{"compound": "O-site Cl dopant in a-InGaZnO4 (270 K/ps quench)", "system": "per-site values, averaged", "method": "HSE06 (relaxed in HSE06)", "remark": "a learned potential made the glass; not checked against measurements; the sites that gave a value needn't be typical", "reaction energy E_r for occupying the vacant O site from ½Cl2 (charge state going from 0 to +1, electron chemical potential at the CBM, negative if downhill) [eV]": -1.69, "reaction energy E_r for occupying the vacant O site from ½Cl2 (charge state going from +2 to +1, electron chemical potential at the CBM, negative if downhill) [eV]": -1.96}